| crystal | system | method | remark | est. post-escape outward K.E. of W (recoil energy 10.88 eV) [eV] | est. post-escape outward K.E. of W (recoil energy 15.88 eV) [eV] |
|---|---|---|---|---|---|
| H-modified W(110) (3.5 H nm⁻² added to the bare surface) | recoil ejection of WH from the surface, kick along the outward normal to the group WH as a whole with ligands that it shared with its neighbours, which has 10 W-W and 2 H-W bonds to the surface and whose W lies 1.06 Å below the highest atom, 0.85 nm² cell at 0 K | r²SCAN molecular dynamics | not checked against measurements | 0.11 | 5.26 |